We ran PBEsol+D3 on Zn2SeCl2 (P-3m1) and found that its compression modulus is 40 GPa.
We ran SG4 on FrScTe₂ (P6₃/mmc) and found that its compression modulus is 32 GPa.
When HgGeCl6 (R-3) is calculated with GGA-PBEsol, the compression modulus is 26 GPa.
We ran PET-MAD-S 1.6 (machine-learned potential) on ZrRu₂Sb (P4/mmm) and found that its compression modulus is 166 GPa.
When Lu₂TiNbGe₂ (P4̄m2) is calculated with PET-OMat-S (machine-learned potential), the compression modulus is 95 GPa.
When NiCu₂Sn₄ (C2/m) is calculated with HSE, the compression modulus is 86 GPa.
We ran SevenNet-l3i5 (machine-learned potential) on Ca2Co4Si2GeSb (Amm2) and found that its compression modulus is 92 GPa.
We ran GGA-PBEsol on CsRbCd₂Sb₂ (P4mm) and found that its compression modulus is 20 GPa.
When InB₅P₆ (R3) is calculated with GGA-PBEsol, the compression modulus is 137 GPa.
We ran PET-OMat-S (machine-learned potential) on ZrTi₂AgIn₂ (I4/mmm) and found that its compression modulus is 95 GPa.
We ran SevenNet-0 (machine-learned potential) on MgY₂ScAs (P4/mmm) and found that its compression modulus is 49 GPa.
We ran GGA-PBEsol on LiThNS (R-3m) and found that its compression modulus is 92 GPa.
We ran vdW-DF2 on NbRh₂Zn (P4/mmm) and found that its compression modulus is 146 GPa.
We ran GGA-PBEsol on Sc₂C₃N₆ (C2/m) and found that its compression modulus is 125 GPa.
We ran PET-OMAD-S (machine-learned potential) on Ca₂MgSbAs (Cmc2₁) and found that its compression modulus is 41 GPa.
When Zr₂NbIr (Ama2) is calculated with GGA-PBEsol, the compression modulus is 177 GPa.
We ran r²SCAN on EuRhSi (P4/nmm) and found that its compression modulus is 60 GPa.
When Nb₂V₂CN₃ (P2/m) is calculated with GGA-PBEsol, the compression modulus is 332 GPa.
We ran HSE on Sn₃Si₂ (I4₁/amd) and found that its compression modulus is 59 GPa.
We ran GGA-PBEsol on half-Heusler YNiBi (F4̄3m) and found that its compression modulus is 90 GPa.
We ran GGA-PBEsol on CsMgAuS2 (Cmme) and found that its compression modulus is 24 GPa.
We ran PET-OMat-S (machine-learned potential) on PbCdSSe (P3m1) and found that its compression modulus is 41 GPa.
We ran PET-MAD-S 1.6 (machine-learned potential) on CsK₂In₂I₅ (C2/m) and found that its compression modulus is 11 GPa.
We ran MACE-MPA-0 (machine-learned potential) on ScInAl₂O₆ (P3̄m1) and found that its compression modulus is 187 GPa.
We ran PET-MAD-S 1.6 (machine-learned potential) on HfZr2C2 (R-3m) and found that its compression modulus is 121 GPa.
When Sr₂AuP (R3m) is calculated with BLYP, the compression modulus is 32 GPa.
We ran AM05 on ZnMoN₂ (P6₃/mmc) and found that its compression modulus is 277 GPa.
When YRh2GeAs (I4mm) is calculated with GGA-PBEsol, the compression modulus is 149 GPa.
We ran SevenNet-0 (machine-learned potential) on YGaO₂Se (P4mm) and found that its compression modulus is 85 GPa.
We ran GGA-PBEsol on Mo₃Ru₅ (P6̄m2) and found that its compression modulus is 312 GPa.
We ran GGA-PBEsol on CdCuAg₄ (C2/m) and found that its compression modulus is 117 GPa.
We ran GGA-PBEsol on PtZnIn (F4̄3m) and found that its compression modulus is 114 GPa.